Calculated properties

The (10-11) surface of Zr5Sb3P (P63/mcm) was studied in r²SCAN, where its work function equals 3.88 eV. Within r2SCAN+rVV10, a (101)-oriented surface of thorium germanide Th2Ge (I4/mcm) is found to have a work function of 3.06 eV. Within r²SCAN, Cu2InSe2S(01-11) (P-3m1) is found to have a work function of 5.15 eV. A (001)-oriented surface of Zr-Co-Ag compound Zr4CoAg (P4/mmm) was studied in r²SCAN, where its work function equals 4.01 eV. Within r²SCAN, a (111)-oriented surface of La-Cu-Ag compound La5CuAg4 (P4/mmm) is found to have a work function of 2.87 eV. A (311)-oriented surface of Ba-Ag-Au compound BaAg2Au3 (Cmcm) was studied in r²SCAN, where its work function equals 3.70 eV. Within r²SCAN, a (110)-oriented surface of Nb-Tc compound Nb3Tc (P4/mmm) is found to have a work function of 4.39 eV. Within r²SCAN, Sc2SbS(110) (Pnma) is found to have a work function of 3.00 eV. Within r²SCAN, a (11-3)-oriented surface of neodymium rhodium antimonide NdRh3Sb2 (C2/m) is found to have a work function of 4.25 eV. Within r²SCAN, the (101) surface of ThAu2Al2 (P4/nmm) is found to have a work function of 3.38 eV. A (010)-oriented surface of vanadium gallium carbide V5GaC2 (Immm) was studied in r²SCAN, where its work function equals 3.61 eV. Within r²SCAN, marcasite-type ruthenium diphosphide(101) is found to have a work function of 4.97 eV.